With PET-MAD-S 1.6+D3(BJ) (machine-learned potential), we obtain for the Bi_Te defect (site 2 of 3) in Mo4S2Se3Te3 (P1, #1) (1 in 6) a substitution energy E_sub of 0.93 eV.
Calculations on Hf2Cu4Se5S (Pm, #6) with PBEsol yield an E_form of -0.74 eV/atom.
Calculations on CsPbAs (R3m) with HISS yield a calculated minimum direct band gap of 0.964 eV.
Calculations on the Pb_Bi defect in BiAgSTe (P4/nmm, #129) (1 in 8) with r2SCAN yield an average DOS within approximately ±0.4 eV of the Fermi level of 0.382 states/eV per atom.
Calculations on the (10-11) surface of Y2Pd4Sn (R-3m) (7.7 Å film) with WC yield an average DOS within approximately ±0.2 eV of the Fermi level of 0.570 states/eV per atom.
With TM, we obtain for Au substituting for Nb in Nb3Te4 (P63/m) (1 in 12) (remark: doubtful: it includes the strain energy of another functional's geometry) a substitution energy E_sub of 2.00 eV.
With HSE12s, we obtain for Sr substituting for Ca in CaTaAs2 (R-3m) (1 in 7) an average DOS within approximately ±0.4 eV of the Fermi level of 0.350 states/eV per atom.
With r2SCAN+SOC, we obtain for La3Bi7 (Cmmm) an average DOS within approximately ±0.2 eV of the Fermi level of 0.587 states/eV per atom.
Calculations on SrAu2SnS4 (I222) with PBEsol yield an E_form of -0.70 eV/atom.
Calculations on the (110) surface of NiVO4 (C2/c) (9.0 Å film) with r2SCAN yield an electron affinity of 7.25 eV.
With HSE06, we obtain for Ba3Na3AsSb2(10-10) surface (P-62m, #189) (21.6 Å film) a mean nearest-neighbour distance of 3.260 Å, a film thickness (nucleus to nucleus) of 20.38 Å and a minimum interatomic distance of 3.147 Å.
Calculations on the (100) surface of Cd2Zn3SSe4 (C2) (4.6 Å film) with r2SCAN+D4 yield an E_vac − E_VBM of 6.20 eV.
With LDA, we obtain for the (311) surface of Ta (Im-3m) (4.5 Å film) a vacuum work function of 4.10 eV. Experimentally, Ta (A2, Im-3m) has a work function of 4.1 eV.
Calculations on the K_La defect (next to 1 Ca, 3 La and 12 Pt) in Pt8La3Ca (Cm, #8) (1 in 9) with vdW-DF-C09 yield an average DOS within approximately ±0.4 eV of the Fermi level of 0.559 states/eV per atom.
Calculations on AuPtCa4(101) surface (P4/mmm, #123) (4.0 Å film) with PBEsol yield a γ_surf of 0.56 J/m2.
With PBEsol, we obtain for Sn4IrNi3La2 (C222, #21) a cell parameter a of 6.266 Å, a b lattice parameter of 6.278 Å and a unit cell dimension c of 10.26 Å.